Computed values

Compound & Case & Method & Remark & Binding energy of the Mo 3d5/2 photoemission line (zero at the Fermi level, calibrated using one measured line) [eV] & Mo 3d5/2 core-level shift with respect to the substrate line [eV] \\
\hline
clean Mo(110) surface & surface Mo atom (bonded to H and 10 Mo, and to Si of the adsorbate; 0.1 Å above the adsorbate-free surface's top heavy atom; one of 2 alike) beside intact adsorbed SiH3(NiPr2), coverage 0.89 × 10¹⁴ cm⁻² & PBEsol ΔSCF on r2SCAN+rVV10 geometries & its lab check passed, but had no case like this; at best metastable, as a reacted form is lower & 227.63 & -0.27 \\